Calculated properties

Q: What does PET-OMAD-S (machine-learned potential) give for MgScS2 (space group R-3m, #166) (remark: without LO-TO splitting)?
A: The ω_max(Γ) is 313 cm^-1.

Task: estimate the SevenNet-l3i5 (machine-learned potential) result for Ba2HfSnS6 (space group Pmn21) (remark: without LO-TO splitting).
Answer: ω_max(Γ) 343 cm^-1